DFT results

With PBEsol, we obtain for carbon incorporated on the nitrogen sublattice (C(N)) (next to 1 Ge and 2 Si) in GeN₈Si₅ in No. 82 (1 in 16) a net magnetic moment of the simulation cell (spin only) of 1 μB and a maximum spin magnetic moment on a single atom of 0.347 μB.
Calculations on yttrium incorporated on the hafnium sublattice (Y(Hf)) in tetragonal hafnia (1 in 8) with LDA (remark: doubtful) yield a net magnetic moment of the simulation cell (spin only) of 0.001 μB and a maximum spin magnetic moment on a single atom of 0.000 μB.
Calculations on a neutral Se-on-Mo antisite (site 4 of 4) in Mo4SSe7 in P3m1 (36-atom cell) with HSE06 (remark: doubtful) yield a net magnetic moment of the simulation cell (spin only) of 0.222 μB and a maximum spin magnetic moment on a single atom of 0.099 μB.
With r2SCAN+rVV10, we obtain for Te substituting for Br in BiBr3 in P-31m (5.56% Te) a net magnetic moment of the simulation cell (spin only) of 1 μB and a maximum spin magnetic moment on a single atom of 0.468 μB.
With PBE+D3(BJ), we obtain for a neutral sulfur-on-molybdenum antisite defect (S(Mo)) (next to 3 S and 3 Se) in Mo₂SSe₃ in No. 156 (under -1% of biaxial strain in the (0001) plane, 24-atom cell) (remark: doubtful: the moment doesn't fit the electron count, so bands are partly filled on this k-mesh) a net magnetic moment of the simulation cell (spin only) of 0.552 μB and a maximum spin magnetic moment on a single atom of 0.077 μB.
Calculations on a neutral vacancy on the germanium sublattice (V(Ge)) (site 2 of 3) in Ge₃Si₈Sn in No. 156 (36-atom cell) with rSCAN (remark: doubtful) yield a net magnetic moment of the simulation cell (spin only) of 0.250 μB and a maximum spin magnetic moment on a single atom of 0.026 μB.
With WC, we obtain for potassium incorporated on the barium sublattice (K(Ba)) in fluorite-type barium chloride (25% K) (remark: doubtful) a net magnetic moment of the simulation cell (spin only) of 0.016 μB and a maximum spin magnetic moment on a single atom of 0.002 μB.
With r2SCAN, we obtain for selenium incorporated on the chlorine sublattice (Se(Cl)) in Cl₂H₄MnO₂ in No. 12 (1 in 8) (remark: not the ground state) a net magnetic moment of the simulation cell (spin only) of 19 μB and a maximum spin magnetic moment on a single atom of 4.549 μB.
With PBE, we obtain for a neutral vacancy on the scandium sublattice (V(Sc)) (site 3 of 3) in B-type scandia in No. 12 (45-atom cell) (remark: doubtful: the moment doesn't fit the electron count, so bands are partly filled on this k-mesh) a net magnetic moment of the simulation cell (spin only) of 2.899 μB and a maximum spin magnetic moment on a single atom of 0.426 μB.
Calculations on Pb substituting for Al in GaAlO3 in R32 (1 in 8) with PBE+D3(BJ) yield a net magnetic moment of the simulation cell (spin only) of 0.926 μB and a maximum spin magnetic moment on a single atom of 0.213 μB.
With PBEsol, we obtain for cobalt incorporated on the silicon sublattice (Co(Si)) (next to 3 Si and 1 Sn) in Si₃Sn in No. 160 (1 in 21) (remark: doubtful) a net magnetic moment of the simulation cell (spin only) of 0.335 μB and a maximum spin magnetic moment on a single atom of 0.188 μB.
With PBEsol, we obtain for a neutral vacancy on the arsenic sublattice (V(As)) (site 3 of 4) in Al₅As₄P in No. 8 (30-atom cell) (remark: doubtful: the moment doesn't fit the electron count, so bands are partly filled on this k-mesh) a net magnetic moment of the simulation cell (spin only) of 0.831 μB and a maximum spin magnetic moment on a single atom of 0.037 μB.